Calculated properties

Compound  Case  Functional  Remark  Integrated IR absorption intensity per cell, polarised along the surface normal [km/mol]
α-cristobalite SiO₂(101) with a single-silanol density of 4.9 nm⁻²  band of the bend of OH bonded to Si (mixed with the Si-O stretch of OH bonded to Si; motion of the slab's own bonds; 2 modes per cell) at the reacting site before the step O-H* + HfCp(NMe2)3 → O-Hf(C5H5)(NMe2)2* + HNMe2, lateral cell size 1.6 nm²  rev-vdW-DF2  not checked against measurements  15